First-principles data

## Al₆CoCu₂Ir [P3m1], neutral copper-on-cobalt antisite defect (Cu_Co), supercell size: 40 atoms
r2SCAN results
mean outward shift of the defect site's first shell of neighbours: 0.053 Å
largest shift of a host atom: 0.114 Å